Calculated properties

compound; space group; system; method; remark; result
Pd3Au4; C2/m; -; r²SCAN; -; bulk modulus B 168 GPa
IrZnAs; C2/m; -; r²SCAN, intrinsic part, bands filled at 300 K; -; "r2SCAN SHC 305 ħ/e S/cm; r2SCAN spin Hall conductivity with spin polarization parallel to the spin current 339 ħ/e S/cm"
LiCa3La3Mg6Au8Te6; P4/nmm; -; r²SCAN; -; E_f -1.15 eV per atom
LiAlS2; P-4m2; (112) surface; r²SCAN; -; surface energy σ 0.66 J/m²
ZrSn2O6 (zirconium tin oxide); C2/m, No. 12; -; r²SCAN; -; computed band gap Eg 2.92 eV
Pt4Ge3Sb2Te3; P1; -; r²SCAN+rVV10; -; volume 21.2 Å³/atom
Cu2V6O15 (copper vanadium oxide); P-1, No. 2; -; r²SCAN; the magnetic order is undecided; "largest local moment 0.40 μ_B; magnetic polarization J 0.03 T; Fermi-level spin polarization magnitude 17 %; FM stabilisation energy against the most favourable competing order -3 meV per magnetic atom"
La2SbTe; R-3m, No. 166; -; PBEsol, harmonic; -; "lowest Γ-point optical phonon frequency (PBEsol, negative if imaginary) 99 cm-1; GGA-PBEsol frequency of the top Gamma-point phonon excluding the LO shift 152 cm-1; PBEsol-calculated frequency of the lowest-lying cell-doubling phonon (negative for an unstable mode) 55 cm-1; largest imaginary phonon frequency from PBEsol (shown as negative, 0 if none) 0 cm-1; maximum lattice vibrational frequency at the PBEsol level 152 cm-1; ⟨ωph⟩ from PBEsol 105 cm-1"